DFT results

| Compound | Symmetry | Theory | rms displacement of Li along the a axis at 298 K [angstrom] | √⟨u_b²⟩ of Li at 298 K [angstrom] | r.m.s. amplitude of thermal vibration of Li along the c-axis at T = 298 K [angstrom] | rms displacement of Mg along the a axis at 298 K [angstrom] | √⟨u_b²⟩ of Mg at 298 K [angstrom] | r.m.s. amplitude of thermal vibration of Mg along the c-axis at T = 298 K [angstrom] |
|---|---|---|---|---|---|---|---|---|
| LiMgAl$_{3}$H$_{12}$ | P2$_{1}$/c | DFT (r2SCAN) | 0.182 | 0.173 | 0.175 | 0.140 | 0.136 | 0.151 |